HSEsol run on Ca2MnI6, free-standing 2D crystal finished: calculated widest gap near the Fermi level = 4.240 eV, calculated gap between filled and empty levels = 4.240 eV, largest spin moment on one atom = 4.555 μB
DFT (r2SCAN) run on SrAg2Te2 (space group I4/mmm) finished: calculated widest gap near the Fermi level = 0.977 eV, calculated gap between filled and empty levels = 0.977 eV
HISS run on Cu2BiInSe4 (space group I-42m, tetragonal) finished: calculated widest gap near the Fermi level = 1.831 eV, calculated gap between filled and empty levels = 1.831 eV
evGW0@r2SCAN run on Bi2SiO5 (space group Cmc2_1, orthorhombic), gallium substitutional on silicon, site fraction 1/4 finished: calculated widest gap near the Fermi level = 2.321 eV, calculated gap between filled and empty levels = 1.697 eV
DFT (r2SCAN) run on BaTiF5 (space group C2/c, monoclinic), neutral fluorine vacancy (site 2 of 3), 42-atom supercell finished: calculated widest gap near the Fermi level = 4.914 eV, calculated gap between filled and empty levels = 0.015 eV
hybrid DFT (HSE06) run on K2InBiBr6 (space group R3, rhombohedral) finished: calculated widest gap near the Fermi level = 2.470 eV, calculated gap between filled and empty levels = 2.470 eV
WC run on lithium niobite (LiNbO2), calcium substitutional on lithium, site fraction 1/8 finished: calculated widest gap near the Fermi level = 1.614 eV, calculated gap between filled and empty levels = 0.000 eV
hybrid DFT (HSE06) run on Ga2Al5BAs8 (space group Fmm2, orthorhombic), neutral arsenic vacancy (site 2 of 4), 32-atom supercell (remark: doubtful: a hybrid seldom loses a moment, so this one has probably kept a false state from its start) finished: calculated widest gap near the Fermi level = 1.073 eV, calculated gap between filled and empty levels = 0.000 eV, net spin moment of the cell = 0.001 μB, largest spin moment on one atom = 0.002 μB